Simulation summary

## CoMo<sub>11</sub> (Immm, orthorhombic)
MACE-MPA-0 (machine-learned potential) results
K<sub>0</sub>: 280 GPa

## Ni<sub>4</sub>PdTi (F-43m, cubic), -2.4% uniaxial deformation along [001]
WC results
calculated VBM–CBM gap: 0.00 eV

## NbMoAl6 (P4/mmm), -1.5% uniaxial strain along [001]
HSEsol results
cell volume per atom: 14.9 Å³/atom

## MoSSe<sub>9</sub>Ta<sub>4</sub> (R3m, rhombohedral)
rVV10 results
cell volume per atom: 22.2 Å³/atom

## Ba2ScBiPb2O9 (Cmmm), cell parameters taken from Ba2ScBiTi2O9
r2SCAN results
conduction-band effective mass: 0.43 m_e

## Zn2SeTe (Cm), on the lattice of Mn2SeTe
r2SCAN results
average nearest-neighbor distance: 2.576 Å
average distance from the Zn site to its 4 nearest neighbors: 2.632 Å

## CdZrO3 (Pnma)
SOGGA results
G<sub>Hill</sub>: 72.55 GPa
E<sub>VRH</sub>: 192.0 GPa
Poisson's ratio ν<sub>H</sub> in the Hill approximation: 0.323
aggregate compressional wave velocity V<sub>P</sub>: 6.439 km s⁻¹
aggregate shear-wave velocity V<sub>S</sub>: 3.290 km s⁻¹

## MoTaW<sub>6</sub> (P4/mmm, tetragonal)
SevenNet-0 (machine-learned potential) results
remark: without LO-TO splitting
maximum zone-center phonon frequency (no LO-TO splitting): 161 cm-1